DFT results

At the r2SCAN+rVV10 level, C2H4 adsorbed on Si0.5Ge0.5(100), with OH on each dimer's Si and H on its Ge, on alternate sides of the row (coverage 0.82 per nm², intact) (remark: one random arrangement of the alloy; at best metastable, as a reacted form is lower in r2SCAN+rVV10) shows a d_min(C_ads···H_surf), nonbonded of 2.26 Å, a largest adsorption-induced change in C-C bond length of 0.004 Å and a largest change in C–H bond distance upon adsorption of 0.001 Å.